When O_i in scandium trialuminide [Pm-3m] (most stable site, O next to 3 Al and 1 Sc) is calculated with DFT (r2SCAN), the vibrational energy ħω of O in the fixed host (lowest of three modes) is 50 meV, the vibrational energy ħω of O in the fixed host (middle of three modes) is 65 meV and the vibrational energy ħω of O in the fixed host (highest of three modes) is 65 meV.
We ran RPBE on O_i diffusion in cobalt [P63/mmc] (ferromagnetic, at the highest saddle for diffusion in three dimensions, O next to 4 Co) and found that its vibrational energy ħω of O in the fixed host (lower of two modes across the path) is 68 meV and its vibrational energy ħω of O in the fixed host (higher of two modes across the path) is 75 meV.
When O bound to a monovacancy in molybdenum [Im-3m] (O next to 5 Mo) is calculated with DFT (r2SCAN), the vibrational energy ħω of O in the fixed host (lowest of three modes) is 45 meV, the vibrational energy ħω of O in the fixed host (middle of three modes) is 45 meV and the vibrational energy ħω of O in the fixed host (highest of three modes) is 64 meV.
When O_i diffusion in ditantalum nitride [P-31m] (at the highest saddle for diffusion within the (001) plane, O next to 4 Ta) is calculated with DFT (r2SCAN), the vibrational energy ħω of O in the fixed host (lower of two modes across the path) is 31 meV and the vibrational energy ħω of O in the fixed host (higher of two modes across the path) is 91 meV.
We ran DFT (r2SCAN) on O trapped at a vacancy in Ta [Im-3m] (O next to 5 Ta) and found that its vibrational energy ħω of O in the fixed host (lowest of three modes) is 52 meV, its vibrational energy ħω of O in the fixed host (middle of three modes) is 52 meV and its vibrational energy ħω of O in the fixed host (highest of three modes) is 56 meV.
When O_i in pentatitanium trisilicide [P63/mcm] (most stable site, O next to 6 Ti) is calculated with DFT (r2SCAN), the vibrational energy ħω of O in the fixed host (lowest of three modes) is 43 meV, the vibrational energy ħω of O in the fixed host (middle of three modes) is 46 meV and the vibrational energy ħω of O in the fixed host (highest of three modes) is 46 meV.
We ran DFT (r2SCAN) on one O atom captured by the Ti monovacancy in titanium diboride [P6/mmm] (O next to 2 B) and found that its vibrational energy ħω of O in the fixed host (lowest of three modes) is 57 meV, its vibrational energy ħω of O in the fixed host (middle of three modes) is 67 meV and its vibrational energy ħω of O in the fixed host (highest of three modes) is 78 meV.
When O trapped at a vacancy of Al in Ru2Al3 [I4/mmm] (the lowest of the inequivalent Al sites, O next to 4 Al and 1 Ru, one Ru atom moved from its own site to a site of Al) is calculated with DFT (r2SCAN), the vibrational energy ħω of O in the fixed host (lowest of three modes) is 44 meV, the vibrational energy ħω of O in the fixed host (middle of three modes) is 48 meV and the vibrational energy ħω of O in the fixed host (highest of three modes) is 65 meV.
We ran DFT (r2SCAN) on O_i diffusion in ruthenium metal [P63/mmc] (at the highest saddle for diffusion in three dimensions, O next to 3 Ru) and found that its vibrational energy ħω of O in the fixed host (lower of two modes across the path) is 84 meV and its vibrational energy ħω of O in the fixed host (higher of two modes across the path) is 85 meV.